Simulation summary

r²SCAN-D4/SMD//B3LYP-D4 predicts that neutral Ge–O bond hydrolysis in Ge(OH)3–OGe(OH)3 (GeO2 cluster model) in water (3 further explicit waters, in pure water, associative path) (remark: this method missed its lab check) has an effective activation Gibbs energy at 25 °C (maximum rise above the lowest preceding minimum, reactants included) of 38.4 kJ/mol and a log10 k (Eyring, per bond, k in s⁻¹, 25 °C, pure water) of 6.1.

r²SCAN-D4/SMD//B3LYP-D4 gives the aqueous cleavage of the Si-Si bond of Si(SiH3)(PH2)(OH)-SiH3 (a cluster model of silicon with phosphorus) by water (3 further explicit waters, in pure water, associative path) (remark: this method missed its lab check) an effective activation Gibbs energy at 25 °C (maximum rise above the lowest preceding minimum, reactants included) of 104.0 kJ/mol and a log10 k (Eyring, per bond, k in s⁻¹, 25 °C, pure water) of -5.4.